DFT results

According to LAK on r2SCAN geometries, an O atom (bonded to 2 Ga and 1 Zn; 2.78 Å from the defect) at an O vacancy holding one H (charge -1; as H on metal; the missing O was bonded to 1 Ga and 3 Zn; nearest metals Ga at 1.8 Å, Zn at 2.6 Å, Zn at 2.6 Å, Zn at 2.7 Å and Ga at 2.8 Å) in amorphous gallium-zinc oxide (1:1 Ga:Zn) (remark: such values missed their lab check; a learned potential made the glass; metals trap two of the electrons; includes a lasting rearrangement of the glass) has a ¹⁷O quadrupolar coupling constant C_Q of 5.22 MHz.
At the LAK on r2SCAN geometries level, an O atom (bonded to 3 Ga; 2.92 Å from the defect) at an O vacancy holding one H (charge +1; as H on metal; the missing O was bonded to 1 In and 2 Ga; nearest metals Ga at 1.6 Å, In at 2.3 Å, Ga at 2.7 Å, Ga at 2.9 Å and Ga at 3.2 Å) in amorphous indium-gallium oxide (1:5 In:Ga) (remark: such values missed their lab check; a learned potential made the glass; includes a lasting rearrangement of the glass) shows a ¹⁷O quadrupolar coupling constant C_Q of 5.05 MHz.
According to r2SCAN with semicore states, an O atom (bonded to 3 Ga at 1.82 to 1.97 Å) in amorphous gallium-zinc oxide (5:1 Ga:Zn) (quenched, defect-free, sample ID 7) (remark: such values missed their lab check; a learned potential made the glass) has a ¹⁷O quadrupolar coupling constant C_Q of 5.77 MHz.
According to HSE06 on r2SCAN geometries, an O atom (bonded to 1 In and 3 Ga; 3.14 Å from the defect) at an O vacancy (charge +2; the missing O was bonded to 1 In and 2 Ga; nearest metals Ga at 2.6 Å, In at 2.6 Å, Ga at 2.8 Å, Ga at 3.0 Å and Ga at 3.2 Å) in amorphous oxide with a metal composition of In:Ga:Zn = 1:4:1 (remark: such values missed their lab check; a learned potential made the glass; the sign means little, as η is near 1) has a ¹⁷O quadrupolar coupling constant C_Q of -2.97 MHz.
At the r2SCAN with semicore states level, an O atom (bonded to 1 In, 1 Ga and 1 Zn at 1.80 to 2.15 Å) in amorphous oxide with a metal composition of In:Ga:Zn = 4:1:1 (quenched, defect-free, sample ID 6) (remark: such values missed their lab check; a learned potential made the glass) shows a ¹⁷O quadrupolar coupling constant C_Q of 5.77 MHz.
At the LAK on r2SCAN geometries level, an O atom (bonded to 3 Ga at 1.82 to 1.91 Å) in amorphous In-Ga-Zn oxide (In:Ga:Zn = 2:3:1) (defect-free, quenched sample 6) (remark: such values missed their lab check; a learned potential made the glass) shows a ¹⁷O quadrupolar coupling constant C_Q of 4.67 MHz.
At the r2SCAN with semicore states level, an O atom (bonded to 4 In at 2.11 to 2.26 Å) in amorphous indium-gallium oxide (2:1 In:Ga) (quenched, defect-free, sample ID 6) (remark: such values missed their lab check; a learned potential made the glass) shows a ¹⁷O quadrupolar coupling constant C_Q of 1.45 MHz.
According to HSE06 on r2SCAN geometries, an O atom (bonded to 4 Zn; 3.00 Å from the defect) at interstitial H (charge +1; as a hydroxyl; nearest metals Zn at 2.2 Å, Ga at 2.5 Å, Zn at 2.5 Å, Zn at 2.9 Å and Ga at 3.0 Å) in amorphous gallium-zinc oxide (1:2 Ga:Zn) (remark: such values missed their lab check; a learned potential made the glass) has a ¹⁷O quadrupolar coupling constant C_Q of -2.10 MHz.
At the HSE06 on r2SCAN geometries level, an O atom (bonded to 1 In and 3 Zn; 3.32 Å from the defect) at an O vacancy holding one H (charge +1; as H on metal; the missing O was bonded to 1 In and 2 Zn; nearest metals Zn at 1.7 Å, Zn at 1.9 Å, In at 2.2 Å, Zn at 3.3 Å and Zn at 3.5 Å) in amorphous indium-zinc oxide (1:1 In:Zn) (remark: such values missed their lab check; a learned potential made the glass; the sign means little, as η is near 1) shows a ¹⁷O quadrupolar coupling constant C_Q of -2.34 MHz.
According to LAK on r2SCAN geometries, an O atom (bonded to 2 In and 2 Zn; 2.68 Å from the defect) at an O vacancy holding one H (charge -1; as H on metal; the missing O was bonded to 3 In and 1 Zn; nearest metals In at 2.1 Å, Zn at 2.3 Å, In at 2.4 Å, In at 2.4 Å and In at 3.1 Å) in amorphous oxide with a metal composition of In:Ga:Zn = 1:3:6 (remark: such values missed their lab check; a learned potential made the glass; it may ionize in a larger cell; metals trap two of the electrons, and in HSE06 such forms are almost never as stable as charge +1) has a ¹⁷O quadrupolar coupling constant C_Q of -1.77 MHz.
According to DFT (r2SCAN), an O atom (bonded to 2 In and 1 Ga; 3.13 Å from the defect) at an O vacancy (charge 0; the missing O was bonded to 2 In and 2 Ga; nearest metals Ga at 1.7 Å, Ga at 1.8 Å, In at 2.0 Å, In at 2.4 Å and In at 3.5 Å) in amorphous In-Ga-Zn oxide (In:Ga:Zn = 3:2:1) (remark: such values missed their lab check; a learned potential made the glass; includes a lasting rearrangement of the glass) has a ¹⁷O quadrupolar coupling constant C_Q of 5.75 MHz and an electric field gradient asymmetry parameter of 0.32.
At the HSE06 on r2SCAN geometries level, an O atom (bonded to 3 Ga; 2.60 Å from the defect) at an O vacancy with one H 2.1 Å away (charge -1; as H on metal; the missing O was bonded to 3 Ga; the metals nearest to the vacant site are Ga at 1.4 Å, Ga at 1.6 Å, Ga at 2.2 Å, Ga at 3.2 Å and Ga at 3.6 Å) in a-Ga₂O₃ (remark: such values missed their lab check; a learned potential made the glass; metals trap two of the electrons) shows a ¹⁷O quadrupolar coupling constant C_Q of 6.75 MHz.
At the HSE06 on r2SCAN geometries level, an O atom (bonded to 2 In and 1 Ga; 2.55 Å from the defect) at an O vacancy holding two H (charge 0; as two H on metals; the missing O was bonded to 1 In and 2 Ga; nearest metals Ga at 2.0 Å, Ga at 2.2 Å, In at 2.3 Å, Ga at 2.8 Å and Ga at 3.5 Å) in amorphous indium-gallium oxide (1:2 In:Ga) (remark: such values missed their lab check; a learned potential made the glass) shows a ¹⁷O quadrupolar coupling constant C_Q of 4.98 MHz.
According to HSE06 on r2SCAN geometries, an O atom (bonded to 2 In and 1 Zn; 3.64 Å from the defect) at an O vacancy with one H 4.4 Å away (charge +1; as H on metal; the missing O was bonded to 2 Ga and 1 Zn; the metals nearest to the vacant site are Ga at 1.8 Å, Ga at 2.0 Å, Zn at 2.7 Å, Zn at 2.9 Å and Zn at 3.2 Å) in InGaZnO₄ (amorphous, quench rate = 3 K/ps) (remark: such values missed their lab check; a learned potential made the glass) has a ¹⁷O quadrupolar coupling constant C_Q of 4.93 MHz.
According to DFT (r2SCAN), an O atom (bonded to 1 In, 1 Ga and 2 Zn; to 1 In, 1 Ga and 1 Zn without the defect; 2.37 Å from the defect) at an O vacancy holding one H (charge +1; as H on metal; the missing O was bonded to 2 In, 1 Ga and 1 Zn; nearest metals Ga at 1.8 Å, Zn at 2.3 Å, In at 2.6 Å, In at 2.9 Å and In at 3.1 Å) in amorphous oxide with a metal composition of In:Ga:Zn = 3:1:1 (remark: such values missed their lab check; a learned potential made the glass) has a ¹⁷O quadrupolar coupling constant C_Q of 3.29 MHz and an electric field gradient asymmetry parameter of 0.35.
At the LAK on r2SCAN geometries level, an O atom (bonded to 4 Zn; 3.19 Å from the defect) at an O vacancy holding one H (charge -1; as H on metal; the missing O was bonded to 1 In and 3 Zn; nearest metals Zn at 2.0 Å, Zn at 2.2 Å, In at 2.2 Å, Zn at 2.4 Å and Zn at 3.2 Å) in amorphous oxide with a metal composition of In:Ga:Zn = 2:1:3 (remark: such values missed their lab check; a learned potential made the glass; it may ionize in a larger cell; metals trap two of the electrons, and in HSE06 such forms are almost never as stable as charge +1) shows a ¹⁷O quadrupolar coupling constant C_Q of -1.71 MHz.
According to DFT (r2SCAN), an O atom (bonded to 2 In and 1 Ga; to 1 In and 2 Ga without the defect; 2.43 Å from the defect) at interstitial H (charge -1; as a hydroxyl; nearest metals Ga at 2.3 Å, In at 2.6 Å, In at 2.8 Å, Ga at 3.0 Å and In at 3.3 Å) in amorphous indium-gallium oxide (3:1 In:Ga) (remark: such values missed their lab check; a learned potential made the glass; the structure isn't a minimum in HSE06; it may ionize in a larger cell; metals trap two of the electrons, and in HSE06 such forms are almost never as stable as charge +1; includes a lasting rearrangement of the glass; the sign means little, as η is near 1) has a ¹⁷O quadrupolar coupling constant C_Q of 5.37 MHz and an electric field gradient asymmetry parameter of 0.91.
At the HSE06 on r2SCAN geometries level, an O atom (bonded to 1 In and 3 Zn; 3.14 Å from the defect) at an O vacancy (charge 0; the missing O was bonded to 4 Zn; nearest metals Zn at 1.6 Å, Zn at 1.7 Å, Zn at 1.8 Å, Zn at 2.4 Å and Zn at 3.4 Å) in amorphous indium-zinc oxide (1:2 In:Zn) (remark: such values missed their lab check; a learned potential made the glass) shows a ¹⁷O quadrupolar coupling constant C_Q of -1.50 MHz.
At the DFT (r2SCAN) level, an O atom (bonded to 3 In; 3.76 Å from the defect) at an O vacancy (charge +2; the missing O was bonded to 3 In; nearest metals In at 2.4 Å, In at 2.5 Å, Zn at 2.8 Å, In at 3.2 Å and In at 3.4 Å) in amorphous indium-zinc oxide (2:1 In:Zn) (remark: such values missed their lab check; a learned potential made the glass) shows a ¹⁷O quadrupolar coupling constant C_Q of 4.38 MHz and an electric field gradient asymmetry parameter of 0.51.
According to HSE06 on r2SCAN geometries, an O atom (bonded to 2 Ga and 1 Zn; to 2 Ga without the defect; 3.13 Å from the defect) at interstitial H (charge -1; as H on metal; nearest metals Zn at 1.7 Å, Ga at 1.7 Å, Ga at 3.2 Å, Ga at 3.3 Å and Ga at 3.4 Å) in amorphous Ga-Zn oxide (Ga:Zn = 2:1) (remark: such values missed their lab check; a learned potential made the glass; usually not the lowest form at this charge; includes a lasting rearrangement of the glass) has a ¹⁷O quadrupolar coupling constant C_Q of 5.41 MHz.
According to LAK on r2SCAN geometries, an O atom (bonded to 2 In and 2 Ga; 2.72 Å from the defect) at an O vacancy (charge +2; the missing O was bonded to 3 In; nearest metals In at 2.7 Å, In at 2.7 Å, Ga at 2.8 Å, In at 2.9 Å and In at 3.2 Å) in amorphous indium-gallium oxide (1:1 In:Ga) (remark: such values missed their lab check; a learned potential made the glass) has a ¹⁷O quadrupolar coupling constant C_Q of 3.19 MHz.
According to LAK on r2SCAN geometries, an O atom (bonded to 2 In, 1 Ga and 1 Zn; 3.84 Å from the defect) at an O vacancy (charge 0; the missing O was bonded to 2 In and 1 Zn; nearest metals In at 1.9 Å, Zn at 2.3 Å, Zn at 2.6 Å, In at 2.7 Å and Zn at 3.2 Å) in amorphous oxide with a metal composition of In:Ga:Zn = 2:1:2 (remark: such values missed their lab check; a learned potential made the glass; it may ionize in a larger cell) has a ¹⁷O quadrupolar coupling constant C_Q of -1.48 MHz.
According to DFT (r2SCAN), an O atom (bonded to 2 In and 2 Zn; 2.75 Å from the defect) at an O vacancy holding one H (charge +1; as H on metal; the missing O was bonded to 2 In and 2 Zn; nearest metals In at 1.9 Å, Zn at 2.0 Å, Zn at 2.4 Å, In at 2.6 Å and Ga at 3.5 Å) in amorphous oxide with a metal composition of In:Ga:Zn = 5:1:3 (remark: such values missed their lab check; a learned potential made the glass) has a ¹⁷O quadrupolar coupling constant C_Q of 2.55 MHz and an electric field gradient asymmetry parameter of 0.35.
At the DFT (r2SCAN) level, an O atom (bonded to 1 In and 3 Zn; 2.69 Å from the defect) at an O vacancy holding one H (charge -1; as H on metal; the missing O was bonded to 2 In and 1 Zn; nearest metals In at 1.7 Å, Zn at 1.8 Å, In at 2.6 Å, Zn at 2.8 Å and In at 3.0 Å) in amorphous indium-zinc oxide (1:5 In:Zn) (remark: such values missed their lab check; a learned potential made the glass; it may ionize in a larger cell; metals trap two of the electrons, and in HSE06 such forms are almost never as stable as charge +1) shows a ¹⁷O quadrupolar coupling constant C_Q of -2.85 MHz and an electric field gradient asymmetry parameter of 0.61.